Computed values

crystal & symmetry & system & method & remark & result \\
\hline
InAl3N2As2(11-20) & P3m1, No. 156 & slab thickness = 3.6 Å & HSE06 & - & theoretical min. direct gap 2.838 eV \\
V5Ge(100) & Cmmm, No. 65 & slab thickness = 8.2 Å & BLYP & - & near-Fermi-level density of states (DOS, window half-width ≈ 0.2 eV) 1.048 states/eV per atom \\
CaSnF6(001) & Fm-3m, No. 225 & slab thickness = 12.7 Å & LDA & - & conduction band minimum below the vacuum level 4.64 eV \\
ZrCuSn(11-20) & P63mc, No. 186 & slab thickness = 6.6 Å & HSE06 & doubtful: it includes the strain energy of another functional's geometry & γ_surf 1.56 J/m^2 \\